crystal; case; theory; remark; mean doping-induced bond-vector change in cation layer 7 from the positive polar face [Å]
a free-standing (0001) film of 7 cation layers cut from wurtzite (P63mc) ZnO; 2×2 cell, with 2 × (OH⁻ added on the positive face and H⁺ added on the negative face), doped with 1 Ca for Zn per 36 Å² cell, dopants in the outermost cation layer at the polarization's positive face; r2SCAN+rVV10; not checked against measurements; 0.00